First-principles data

r2SCAN+rVV10 run on hydroxylated monoclinic ZrO2(-111), with 4.5 bridging OH per nm², surface O atom (bonded to H and Zr, and to Mg of the adsorbate; 0.5 Å above the adsorbate-free surface's top heavy atom) beside intact adsorbed MgCp2, coverage 0.75 per nm² (remark: partly dissociated, with a bond stretched by over 18%; a bond of the surface opens) finished: bond length O-H = 0.96 Å, bond length O-Zr = 2.13 Å, bond length O-Mg (to the adsorbate) = 2.00 Å
r2SCAN+rVV10 run on bare Ta(110) surface, O atom (bonded to H and C, and to Ta of the surface) of intact adsorbed acetylacetone (enol), areal coverage of 0.81 per square nanometer finished: bond length O-H = 0.97 Å, bond length O-C = 1.47 Å, bond length O-Ta (to the surface) = 2.18 Å, height above the adsorbate-free surface's top heavy atom = 2.3 Å
r2SCAN+rVV10 run on hydroxylated m-HfO2(-111) slab with 2.3 singly coordinated and 2.3 bridge-bonded OH groups per nm² of surface, surface O atom (bonded to H and Hf, and to Al of the adsorbate; 0.1 Å above the adsorbate-free surface's top heavy atom) beside the adsorbed product of the step O-AlMeCl* + H2O → O-AlCl(OH)* + CH4 (earlier: AlMe2Cl monomer binds at O-H and loses Me as CH4), areal coverage of 0.76 per square nanometer (remark: the product may have lower forms) finished: bond length O-H = 0.96 Å, bond length O-Hf = 2.22 Å, bond length O-Al (to the adsorbate) = 1.80 Å